First-principles data

1. Nb2Mo2S5Se3 (space group P3m1): GFN1-xTB (tight binding) density of states within about 0.4 eV of the Fermi level 0.572 states/eV per atom
2. TiNbVN3 (space group P-6m2), P-6m2 atomic arrangement with 14% mixed pairs: GGA-PBE density of states within about 0.4 eV of the Fermi level 0.465 states/eV per atom, energy relative to the P3m1 order 1.388 meV/atom
3. Mo12Pt2AgAl (space group P2/m): LAK density of states within about 0.4 eV of the Fermi level 0.795 states/eV per atom
4. W2Mo2Se3Te5 (space group Pm): rev-vdW-DF2 density of states within about 0.4 eV of the Fermi level 0.313 states/eV per atom
5. HfZrCN (space group Pm): LDA density of states within about 0.4 eV of the Fermi level 0.242 states/eV per atom
6. ZrNb2TaSi8 (space group C222), +2.4% biaxial strain in the (001) plane: r²SCAN density of states within about 0.4 eV of the Fermi level 0.294 states/eV per atom, energy relative to the unstrained cell 23.50 meV/atom, mean in-plane stress, positive in tension 10.01 GPa
7. Co2Ni3Si10 (space group I4/mmm): GGA-PBEsol density of states within about 0.4 eV of the Fermi level 0.178 states/eV per atom
8. Ba3Sn2Te7 (space group I4/mmm), pressure: 0.5 GPa: r²SCAN (remark: doubtful) density of states within about 0.4 eV of the Fermi level 0.303 states/eV per atom
9. ordered Ta0.5Nb0.5C (space group P3m1): GGA-PBEsol density of states within about 0.4 eV of the Fermi level 0.336 states/eV per atom
10. Sr3CuFe2O6 (space group P4/mmm): GGA-PBEsol density of states within about 0.4 eV of the Fermi level 0.428 states/eV per atom, spin polarisation near the Fermi level -65.04 %, largest spin moment on one atom 2.818 μB
11. ZrFe4Al8 (space group I4/mmm), non-spin-polarized: WC (remark: doubtful: the average over energy may be far from the value at the Fermi level itself, and can even change the other way) density of states within about 0.4 eV of the Fermi level 0.957 states/eV per atom
12. Ru5Cu2Al7 (space group P4/mmm), (001) in-plane biaxial strain of +0.8%: r²SCAN (remark: doubtful: the average over energy may be far from the value at the Fermi level itself, and can even change the other way) density of states within about 0.4 eV of the Fermi level 0.440 states/eV per atom
13. Ru2CoSn (space group P4/mmm): r²SCAN density of states within about 0.4 eV of the Fermi level 0.655 states/eV per atom, spin polarisation near the Fermi level -42.72 %, largest spin moment on one atom 2.400 μB
14. ReSeTe (space group P3m1): LDA density of states within about 0.4 eV of the Fermi level 0.795 states/eV per atom, largest spin moment on one atom 0.000 μB
15. ZrTaNb4N6 (space group P3m1), pressure: 5 GPa: PW91 density of states within about 0.4 eV of the Fermi level 0.440 states/eV per atom
16. K3TaBi2O9 (space group P4/mmm): GGA-PBE (remark: doubtful) density of states within about 0.4 eV of the Fermi level 0.186 states/eV per atom
17. Ni5CuAl6 (space group Cmmm): GGA-PBEsol density of states within about 0.4 eV of the Fermi level 0.345 states/eV per atom
18. HfTi2NbSi8 (space group Amm2), (001) in-plane biaxial strain of +4.5%, no out-of-plane cell relaxation: LDA density of states within about 0.4 eV of the Fermi level 0.392 states/eV per atom
19. Zn5Ge3O8 (space group Cm), in the unit cell of Sn5Ge3O8: rVV10 density of states within about 0.4 eV of the Fermi level 0.160 states/eV per atom
20. B2 MnZn: GGA-PBE density of states within about 0.4 eV of the Fermi level 0.608 states/eV per atom, largest spin moment on one atom 3.371 μB [measured: Mn0.50Zn0.50 (alloy, β1, CsCl type, Pm-3m): ordered moment = 3.4 μB (for Mn, canted, total Mn moment, neutron diffraction)]
21. TaW2MoS8 (space group Pmm2): rev-vdW-DF2 density of states within about 0.4 eV of the Fermi level 0.216 states/eV per atom
22. Ti2ZrN3 (space group P2/m): GGA-PBEsol density of states within about 0.4 eV of the Fermi level 0.400 states/eV per atom
23. ordered RuSn0.5Si0.5 (space group P-6m2): LDA density of states within about 0.4 eV of the Fermi level 1.120 states/eV per atom
24. Nb2VN3 (space group P-6m2), (0001) in-plane biaxial strain of +2.4%: r²SCAN density of states within about 0.4 eV of the Fermi level 0.206 states/eV per atom, energy relative to the unstrained cell 26.03 meV/atom, mean in-plane stress, positive in tension 16.63 GPa